Simulation summary

At the LDA (CP2K, unrelaxed, basis: double-ζ polarised, mesh ang: 28, transmission mesh ang: 130) level, a (10-13) grain boundary in Ru, second form shows a resistance-area product of 0.511 fΩ m².
According to a tunnelling model on HSE06 with spin–orbit coupling, S substituting for Si in the film (site 1, 2 Ti and 2 Si neighbors) of the amorphous Ti0.50Si0.50/Si contact (wide sample 9) has a log₁₀ of contact resistivity ρ_c in Ω-cm² of -9.12.
At the BEEF-vdW (Quantum ESPRESSO, free layers: 4, k points: 16, layers: 8) level, O* on the Os(0001)-supported Rh monolayer with +1.6% applied strain shows an O adsorption energy at 1/4 ML coverage of -1.81 eV and an adsorbate-induced work function change at 1/4 ML of 0.63 eV.
At the DFT (r2SCAN) level, Ga for Ge in the film (site 1, with 5 Ti and 1 Ge as neighbours) at a contact of amorphous Ti0.50(Si,Ge)0.50 on Si0.5Ge0.5, sample 13 shows a dopant-induced volume change of -1.95 Å³, an energy retained once the dopant has been removed of 0.00030 eV and a magnitude of the irreversible volume change left after dopant removal of 0.12 Å³.
At the RPA (VASP) level, O* on the Re monolayer of Re/Os/Ru(0001) with +0.6% applied strain shows an energy of adsorption of additional oxygen from 1/2 up to 1 monolayer coverage of -2.96 eV.
At the r2SCAN (VASP) level, the monolayer Rh/Ir(111) surface with oxygen adsorbed from 300 L of O2 at 210 K shows a ΔE_ads for the last O atoms to adsorb of -1.69 eV and an average E_ads of O of -1.88 eV.
At the kinetic Monte Carlo on the mean of r2SCAN and BEEF-vdW level, the monolayer Ru/Pt(111) surface with oxygen adsorbed from 30 L of O2 at 200 K shows an O coverage of 0.89 ML.
According to HSE06 (VASP, on a learned potential's structure), boron migrating through the Si⁰-Si³⁺-O linkage (entry 6, Si-Si distance 2.39 Å, Si-O-Si bond angle 125°) in model E of the SiO2/Si(110) interface with total charge +1 has a hop reaction energy (E_FS − E_IS) of -0.530 eV.
According to r2SCAN (our DFT code, unrelaxed, k points: 4), the boron dopant replacing silicon at site 2 of atomic plane 3 (coordinated by 4 Si) at the interface between silicon and amorphous Ti0.50Si0.50, sample 10 has a segregation energy E_seg from the bulk of -0.5 eV and a change in electron Schottky barrier height of 0.537 eV.
According to r2SCAN (our DFT code, on a learned potential's structure, mesh ang: 24, spin orbit: True), a Σ3(112) grain boundary in W with H in hole 1 and Si for its roomy atom, in a 3-fold cell has a segregation energy per point defect of -0.33 eV and a GB energy of 0.56 J/m^2.
At the DFT (r2SCAN) level, substitutional C on Si site 1 (2 Ge and 2 Si neighbors) in layer 2 of the a-Ti0.50(Si,Ge)0.50/Si0.5Ge0.5 interface (sample 17) shows a dopant-induced volume change of -18.4 Å³, an energy retained once the dopant has been removed of 0.00075 eV and a magnitude of the irreversible volume change left after dopant removal of 0.43 Å³.
According to r2SCAN (CP2K, relaxed, spin orbit: False), the P jump along Se–Si¹⁺–O in Si(110)/SiO2 interface model A strained by -1.2% (Se in place of Si⁰, entry 27, Si–Si distance 2.33 Å, Si–O–Si bond angle 143°) has a migration barrier E_m of 1.57 eV.
At the LDA (Quantum ESPRESSO, on a learned potential's structure, grain ang: 14, mesh ang: 45, relaxed ang: 9) level, a Σ19(116) grain boundary in Mo (structure 2) shows a GB energy of 2.146 J/m^2.
According to r2SCAN (VASP, unrelaxed), the antimony dopant replacing silicon at site 1 of atomic plane 4 (coordinated by 4 Si) at the interface between silicon and amorphous Ti0.50Si0.50, sample 14 has a segregation energy E_seg from the bulk of -0.27 eV and a change in electron Schottky barrier height of -0.552 eV.
According to HSE06 (our DFT code, free layers: 2, k points: 16, layers: 4), O* on strained Rh(111) (ε = +3%) has an O adsorption energy at 1/4 ML coverage of -2.16 eV and an adsorbate-induced work function change at 1/4 ML of 0.73 eV.
At the DFT (r2SCAN) level, a Σ13(510) GB in Cu with C_i (site 1) + O_Cu (roomy site) + vacancy (tight site) shows a segregation energy per point defect of -0.82 eV, an excess volume of 1.05 angstrom and a resistance-area product of 0.485 fΩ m².